a-InGaZnO (In:Ga:Zn = 2:3:1), O atom (neighbours Ga at 1.87 Å (which has 4 O), Ga at 1.88 Å (4 O), Zn at 2.03 Å (4 O); 2.4 Å from the defect) at interstitial H (charge 0; as H on metal; nearest metals Zn at 1.8 Å, Ga at 2.2 Å, In at 2.5 Å, Ga at 3.2 Å and Ga at 3.4 Å) / HSE06 on r2SCAN geometries (remark: a learned potential made the glass; the structure isn't a minimum in HSE06; this form is never the stable one in HSE06) / net s spin on the atom (in its PAW sphere) 0.003 electrons / net p spin on the atom (in its PAW sphere) 0.042 electrons
amorphous In-Ga mixed oxide with a molar In-to-Ga ratio of 1:1, In atom (neighbours O at 2.07, 2.13, 2.13 and 2.18 Å; nearest metal Ga at 2.95 Å; 1.92 Å from the defect) at an O vacancy (charge +1; the missing O was bonded to 2 In and 1 Ga; nearest metals Ga at 1.7 Å, In at 1.9 Å, In at 2.7 Å, Ga at 3.1 Å and Ga at 3.2 Å) / HSE06 on r2SCAN geometries (remark: a learned potential made the glass; this form is never the stable one in HSE06) / net s spin on the atom (in its PAW sphere) 0.051 electrons / net p spin on the atom (in its PAW sphere) 0.049 electrons / net d spin on the atom (in its PAW sphere) 0.015 electrons
a-InGaZnO4 (low density, 5.53 g/cc), O atom (neighbours Ga at 1.81 Å (which has 3 O), Zn at 1.89 Å (4 O), Zn at 1.97 Å (5 O); 2.59 Å from the defect) at an O vacancy (charge +1; the missing O was bonded to 1 In, 1 Ga and 1 Zn; nearest metals Ga at 1.9 Å, In at 2.1 Å, Zn at 2.7 Å, Zn at 2.8 Å and Zn at 3.4 Å) / LAK on r2SCAN geometries (remark: a learned potential made the glass; it may ionize in a larger cell; this form is never the stable one in HSE06) / net s spin on the atom (in its PAW sphere) 0.007 electrons / net p spin on the atom (in its PAW sphere) 0.056 electrons
amorphous In-Ga-Zn oxide (In:Ga:Zn = 2:1:1), O atom (neighbours In at 2.05 Å (which has 5 O), In at 2.06 Å (5 O), In at 2.17 Å (6 O); 2.97 Å from the defect) at an O vacancy (charge +1; the missing O was bonded to 3 In and 1 Ga; nearest metals In at 1.9 Å, Ga at 2.2 Å, In at 2.7 Å, In at 3.4 Å and In at 3.6 Å) / r2SCAN (remark: a learned potential made the glass; this form is never the stable one in HSE06) / net s spin on the atom (in its PAW sphere) 0.007 electrons / net p spin on the atom (in its PAW sphere) 0.058 electrons
a-InGaZnO (In:Ga:Zn = 1:1:2), Zn atom (neighbours O at 1.92, 1.93 and 1.97 Å; nearest metal Zn at 2.61 Å; 1.98 Å from the defect) at an O vacancy (charge +1; the missing O was bonded to 1 In, 1 Ga and 2 Zn; nearest metals Zn at 1.7 Å, Zn at 2.0 Å, In at 2.3 Å, Ga at 2.9 Å and Ga at 3.7 Å) / LAK on r2SCAN geometries (remark: a learned potential made the glass; this form is never the stable one in HSE06) / net s spin on the atom (in its PAW sphere) 0.030 electrons / net p spin on the atom (in its PAW sphere) 0.043 electrons / net d spin on the atom (in its PAW sphere) 0.014 electrons
amorphous In-Ga-Zn oxide (In:Ga:Zn = 1:3:6), Zn atom (neighbours O at 1.95, 1.97, 1.98, 2.16 and 2.34 Å; nearest metal Ga at 2.88 Å; 4.8 Å from the defect) at an O vacancy (charge +1; the missing O was bonded to 1 In, 1 Ga and 1 Zn; nearest metals Ga at 2.1 Å, In at 2.1 Å, Zn at 2.5 Å, Zn at 3.2 Å and Ga at 3.4 Å) / HSE06 on r2SCAN geometries (remark: a learned potential made the glass; this form is never the stable one in HSE06) / net s spin on the atom (in its PAW sphere) 0.004 electrons / net p spin on the atom (in its PAW sphere) 0.002 electrons / net d spin on the atom (in its PAW sphere) 0.000 electrons
amorphous Ga-Zn mixed oxide with a molar Ga-to-Zn ratio of 5:1, O atom (neighbours Ga at 1.81 Å (which has 4 O), Ga at 1.84 Å (4 O), Ga at 2.12 Å (5 O); H at 2.09 Å; 2.09 Å from the defect) at interstitial H (charge 0; as H on metal; nearest metals Ga at 2.0 Å, Ga at 2.1 Å, Ga at 2.3 Å, Ga at 2.5 Å and Ga at 3.0 Å) / LAK on r2SCAN geometries (remark: a learned potential made the glass; this form is never the stable one in HSE06) / net s spin on the atom (in its PAW sphere) 0.007 electrons / net p spin on the atom (in its PAW sphere) 0.140 electrons
amorphous In-Zn oxide (In:Zn = 1:3), Zn atom (neighbours O at 1.90, 1.96 and 1.97 Å; nearest metal Zn at 2.73 Å; 3.1 Å from the defect) at an O vacancy holding one H (charge 0; as H on metal; the missing O was bonded to 2 In and 2 Zn; nearest metals Zn at 2.0 Å, In at 2.1 Å, In at 2.4 Å, Zn at 3.0 Å and Zn at 3.1 Å) / r2SCAN (remark: a learned potential made the glass; this form is never the stable one in HSE06) / net s spin on the atom (in its PAW sphere) 0.005 electrons / net p spin on the atom (in its PAW sphere) 0.025 electrons / net d spin on the atom (in its PAW sphere) 0.027 electrons
a-InGaZnO (In:Ga:Zn = 3:1:1), O atom (neighbours Zn at 2.02 Å (which has 4 O), In at 2.10 Å (5 O), In at 2.32 Å (6 O), In at 2.57 Å (7 O); 2.91 Å from the defect) at an O vacancy (charge +1; the missing O was bonded to 2 In and 1 Ga; nearest metals Ga at 1.9 Å, In at 2.2 Å, In at 2.6 Å, In at 3.5 Å and In at 3.7 Å) / HSE06 on r2SCAN geometries (remark: a learned potential made the glass; it may ionize in a larger cell; this form is never the stable one in HSE06) / net s spin on the atom (in its PAW sphere) 0.007 electrons / net p spin on the atom (in its PAW sphere) 0.031 electrons
a-InGaZnO (In:Ga:Zn = 1:4:1), In atom (neighbours O at 2.04, 2.11, 2.15, 2.18 and 2.22 Å; nearest metal Ga at 2.94 Å; 4.61 Å from the defect) at an O vacancy (charge +1; the missing O was bonded to 1 In and 2 Ga; nearest metals Ga at 1.7 Å, In at 2.2 Å, Ga at 2.7 Å, In at 3.4 Å and Ga at 3.4 Å) / HSE06 on r2SCAN geometries (remark: a learned potential made the glass; this form is never the stable one in HSE06) / net s spin on the atom (in its PAW sphere) 0.008 electrons / net p spin on the atom (in its PAW sphere) 0.005 electrons / net d spin on the atom (in its PAW sphere) 0.002 electrons
amorphous In-Ga-Zn oxide (In:Ga:Zn = 3:2:1), Zn atom (neighbours O at 2.00, 2.02, 2.02, 2.08 and 2.25 Å; nearest metal Zn at 2.97 Å; 2.31 Å from the defect) at interstitial H (charge 0; as H on metal; nearest metals Zn at 1.7 Å, Zn at 2.3 Å, Ga at 2.9 Å, Ga at 3.2 Å and Ga at 3.3 Å) / r2SCAN (remark: a learned potential made the glass; the structure isn't a minimum in HSE06; this form is never the stable one in HSE06) / net s spin on the atom (in its PAW sphere) -0.002 electrons / net p spin on the atom (in its PAW sphere) -0.002 electrons / net d spin on the atom (in its PAW sphere) 0.011 electrons
a-InGaZnO (In:Ga:Zn = 1:2:1), Ga atom (neighbours O at 1.87, 1.87, 1.90, 1.92 and 2.17 Å; nearest metal Zn at 3.08 Å; 4.19 Å from the defect) at an O vacancy (charge +1; the missing O was bonded to 3 Ga; nearest metals Ga at 1.7 Å, Ga at 2.7 Å, Ga at 3.2 Å, Zn at 3.3 Å and Zn at 3.4 Å) / LAK on r2SCAN geometries (remark: a learned potential made the glass; this form is never the stable one in HSE06) / net s spin on the atom (in its PAW sphere) 0.003 electrons / net p spin on the atom (in its PAW sphere) 0.000 electrons / net d spin on the atom (in its PAW sphere) 0.001 electrons
a-InGaZnO (In:Ga:Zn = 5:1:6), In atom (neighbours O at 2.06, 2.09, 2.22, 2.23 and 2.35 Å; nearest metal Zn at 3.26 Å; 2.27 Å from the defect) at an O vacancy (charge +1; the missing O was bonded to 4 In; nearest metals In at 1.7 Å, In at 2.2 Å, In at 2.3 Å, In at 2.4 Å and Zn at 3.7 Å) / LAK on r2SCAN geometries (remark: a learned potential made the glass; it may ionize in a larger cell; this form is never the stable one in HSE06) / net s spin on the atom (in its PAW sphere) 0.006 electrons / net p spin on the atom (in its PAW sphere) -0.002 electrons / net d spin on the atom (in its PAW sphere) 0.000 electrons
amorphous In-Ga-Zn oxide (In:Ga:Zn = 5:1:3), O atom (neighbours In at 2.16 Å (which has 4 O), In at 2.17 Å (5 O), In at 2.23 Å (6 O), In at 2.23 Å (6 O); 3.74 Å from the defect) at an O vacancy (charge +1; the missing O was bonded to 4 In; nearest metals In at 2.0 Å, In at 2.3 Å, In at 2.4 Å, In at 2.6 Å and In at 3.7 Å) / HSE06 on r2SCAN geometries (remark: a learned potential made the glass; it may ionize in a larger cell; this form is never the stable one in HSE06) / net s spin on the atom (in its PAW sphere) 0.004 electrons / net p spin on the atom (in its PAW sphere) 0.042 electrons
amorphous In-Zn mixed oxide with a molar In-to-Zn ratio of 1:2, O atom (neighbours Zn at 2.05 Å (which has 4 O), In at 2.14 Å (3 O), In at 2.20 Å (6 O), In at 2.36 Å (6 O); 4.83 Å from the defect) at an O vacancy holding one H (charge 0; as H on metal; the missing O was bonded to 4 Zn; nearest metals Zn at 1.7 Å, Zn at 1.8 Å, Zn at 2.3 Å, Zn at 3.2 Å and Zn at 3.4 Å) / r2SCAN (remark: a learned potential made the glass; this form is never the stable one in HSE06) / net s spin on the atom (in its PAW sphere) 0.005 electrons / net p spin on the atom (in its PAW sphere) 0.076 electrons
amorphous form of Ga2O3, Ga atom (neighbours O at 1.93, 1.98, 2.02 and 2.03 Å; nearest metal Ga at 2.72 Å; 1.66 Å from the defect) with the most spin in its sphere at an O vacancy (charge +1; the missing O was bonded to 3 Ga; nearest metals Ga at 1.7 Å, Ga at 1.7 Å, Ga at 2.5 Å, Ga at 3.1 Å and Ga at 3.1 Å) / HSE06 on r2SCAN geometries (remark: a learned potential made the glass; this form is never the stable one in HSE06) / net s spin on the atom (in its PAW sphere) 0.111 electrons / net p spin on the atom (in its PAW sphere) 0.081 electrons / net d spin on the atom (in its PAW sphere) 0.014 electrons
amorphous Ga-Zn oxide (Ga:Zn = 1:1), O atom (neighbours Ga at 1.89 Å (which has 4 O), Ga at 1.91 Å (4 O), Zn at 1.99 Å (3 O), Zn at 2.18 Å (4 O); 3.34 Å from the defect) at an O vacancy (charge +1; the missing O was bonded to 2 Ga and 1 Zn; nearest metals Zn at 1.9 Å, Ga at 2.1 Å, Ga at 2.3 Å, Ga at 3.2 Å and Zn at 3.2 Å) / LAK on r2SCAN geometries (remark: a learned potential made the glass; it may ionize in a larger cell; this form is never the stable one in HSE06) / net s spin on the atom (in its PAW sphere) 0.009 electrons / net p spin on the atom (in its PAW sphere) 0.035 electrons
amorphous Ga-Zn mixed oxide with a molar Ga-to-Zn ratio of 1:5, O atom (neighbours Ga at 1.87 Å (which has 3 O), Zn at 2.04 Å (4 O), Zn at 2.04 Å (4 O), Zn at 2.14 Å (4 O); 3.43 Å from the defect) at an O vacancy (charge +1; the missing O was bonded to 1 Ga and 3 Zn; nearest metals Ga at 1.7 Å, Zn at 1.8 Å, Zn at 2.8 Å, Zn at 2.8 Å and Zn at 3.1 Å) / r2SCAN (remark: a learned potential made the glass; this form is never the stable one in HSE06) / net s spin on the atom (in its PAW sphere) 0.004 electrons / net p spin on the atom (in its PAW sphere) 0.050 electrons
amorphous In-Ga mixed oxide with a molar In-to-Ga ratio of 1:5, O atom (neighbours Ga at 1.89 Å (which has 5 O), Ga at 2.00 Å (6 O), In at 2.12 Å (4 O), Ga at 2.25 Å (6 O); 4.35 Å from the defect) at an O vacancy holding one H (charge 0; as H on metal; the missing O was bonded to 3 Ga; nearest metals Ga at 1.8 Å, Ga at 1.9 Å, Ga at 2.2 Å, Ga at 3.3 Å and In at 3.9 Å) / LAK on r2SCAN geometries (remark: a learned potential made the glass; the structure isn't a minimum in HSE06; this form is never the stable one in HSE06) / net s spin on the atom (in its PAW sphere) 0.010 electrons / net p spin on the atom (in its PAW sphere) 0.093 electrons
a-InGaZnO (In:Ga:Zn = 3:1:2), O atom (neighbours Zn at 2.04 Å (which has 5 O), Zn at 2.08 Å (5 O), In at 2.13 Å (4 O), In at 2.18 Å (6 O); 2.88 Å from the defect) at an O vacancy (charge +1; the missing O was bonded to 3 In; nearest metals In at 2.1 Å, In at 2.3 Å, In at 3.0 Å, Zn at 3.4 Å and Zn at 3.4 Å) / HSE06 on r2SCAN geometries (remark: a learned potential made the glass; it may ionize in a larger cell; this form is never the stable one in HSE06) / net s spin on the atom (in its PAW sphere) 0.006 electrons / net p spin on the atom (in its PAW sphere) 0.040 electrons
amorphous In-Ga-Zn oxide (In:Ga:Zn = 2:1:3), O atom (neighbours Zn at 2.02 Å (which has 4 O), In at 2.21 Å (5 O), In at 2.21 Å (4 O), In at 2.23 Å (6 O); 3.27 Å from the defect) at an O vacancy (charge +1; the missing O was bonded to 2 In and 2 Zn; nearest metals Zn at 2.0 Å, In at 2.0 Å, In at 2.4 Å, Zn at 2.8 Å and In at 3.4 Å) / LAK on r2SCAN geometries (remark: a learned potential made the glass; it may ionize in a larger cell; this form is never the stable one in HSE06) / net s spin on the atom (in its PAW sphere) 0.011 electrons / net p spin on the atom (in its PAW sphere) 0.060 electrons
a-InGaZnO (In:Ga:Zn = 2:1:2), O atom (neighbours Zn at 1.97 Å (which has 4 O), In at 2.13 Å (5 O), In at 2.20 Å (4 O), In at 2.25 Å (6 O); 3.09 Å from the defect) at an O vacancy holding one H (charge 0; as H on metal; the missing O was bonded to 2 In and 1 Zn; nearest metals Zn at 1.8 Å, In at 2.1 Å, In at 2.4 Å, Zn at 2.9 Å and Ga at 3.6 Å) / LAK on r2SCAN geometries (remark: a learned potential made the glass; this form is never the stable one in HSE06) / net s spin on the atom (in its PAW sphere) 0.009 electrons / net p spin on the atom (in its PAW sphere) 0.108 electrons
amorphous In-Zn mixed oxide with a molar In-to-Zn ratio of 2:1, Zn atom (neighbours O at 1.86, 1.99, 2.00 and 2.03 Å; H at 1.80 Å; nearest metal Zn at 3.00 Å; 1.8 Å from the defect) at an O vacancy holding two H (charge +1; as two H on metals; the missing O was bonded to 3 In and 1 Zn; nearest metals In at 2.2 Å, In at 2.2 Å, In at 2.5 Å, Zn at 2.6 Å and In at 3.3 Å) / HSE06 on r2SCAN geometries (remark: a learned potential made the glass; the structure isn't a minimum in HSE06; this form is never the stable one in HSE06) / net s spin on the atom (in its PAW sphere) -0.015 electrons / net p spin on the atom (in its PAW sphere) -0.005 electrons / net d spin on the atom (in its PAW sphere) 0.080 electrons
a-InGaZnO (In:Ga:Zn = 1:1:4), In atom (neighbours O at 2.06, 2.06, 2.07, 2.08 and 2.58 Å; nearest metal Zn at 3.00 Å; 3.68 Å from the defect) at an O vacancy holding two H (charge +1; as two H on metals; the missing O was bonded to 1 In and 3 Zn; nearest metals Zn at 1.8 Å, Zn at 1.9 Å, Zn at 2.1 Å, In at 2.6 Å and Ga at 3.2 Å) / LAK on r2SCAN geometries (remark: a learned potential made the glass; this form is never the stable one in HSE06) / net s spin on the atom (in its PAW sphere) -0.001 electrons / net p spin on the atom (in its PAW sphere) 0.000 electrons / net d spin on the atom (in its PAW sphere) 0.001 electrons
a-InGaZnO (In:Ga:Zn = 1:3:2), In atom (neighbours O at 2.12, 2.16, 2.22, 2.24 and 2.35 Å; nearest metal Zn at 3.05 Å; 1.95 Å from the defect) with the most spin in its sphere at an O vacancy (charge +1; the missing O was bonded to 1 In and 2 Zn; nearest metals In at 2.0 Å, Zn at 2.0 Å, Zn at 2.5 Å, In at 3.4 Å and In at 3.4 Å) / LAK on r2SCAN geometries (remark: a learned potential made the glass; this form is never the stable one in HSE06) / net s spin on the atom (in its PAW sphere) 0.109 electrons / net p spin on the atom (in its PAW sphere) 0.079 electrons / net d spin on the atom (in its PAW sphere) 0.007 electrons
amorphous In-Ga mixed oxide with a molar In-to-Ga ratio of 1:2, Ga atom (neighbours O at 1.82, 1.88, 1.90 and 1.93 Å; H at 2.04 Å; nearest metal Ga at 2.87 Å; 2.04 Å from the defect) at interstitial H (charge 0; as H on metal; nearest metals Ga at 2.0 Å, Ga at 2.7 Å, Ga at 2.8 Å, Ga at 3.0 Å and Ga at 3.1 Å) / LAK on r2SCAN geometries (remark: a learned potential made the glass; this form is never the stable one in HSE06) / net s spin on the atom (in its PAW sphere) -0.007 electrons / net p spin on the atom (in its PAW sphere) 0.004 electrons / net d spin on the atom (in its PAW sphere) 0.018 electrons
a-InGaZnO (In:Ga:Zn = 4:1:1), H atom (neighbours Zn at 1.99 Å (which has 4 O), In at 2.21 Å (4 O); nearest O at 2.35 and 2.38 Å) with the most spin in its sphere at interstitial H (charge 0; as H on metal; nearest metals Zn at 2.0 Å, In at 2.2 Å, Zn at 2.6 Å, In at 2.8 Å and In at 3.1 Å) / LAK on r2SCAN geometries (remark: a learned potential made the glass; the structure isn't a minimum in HSE06; this form is never the stable one in HSE06) / net s spin on the atom (in its PAW sphere) 0.276 electrons
amorphous In-Zn mixed oxide with a molar In-to-Zn ratio of 1:5, In atom (neighbours O at 2.11, 2.12 and 2.18 Å; nearest metal Zn at 2.85 Å; 1.72 Å from the defect) with the most spin in its sphere at an O vacancy holding one H (charge 0; as H on metal; the missing O was bonded to 1 In and 2 Zn; nearest metals In at 1.7 Å, Zn at 2.2 Å, Zn at 2.5 Å, Zn at 2.6 Å and Zn at 3.1 Å) / LAK on r2SCAN geometries (remark: a learned potential made the glass; this form is never the stable one in HSE06) / net s spin on the atom (in its PAW sphere) 0.146 electrons / net p spin on the atom (in its PAW sphere) 0.108 electrons / net d spin on the atom (in its PAW sphere) -0.006 electrons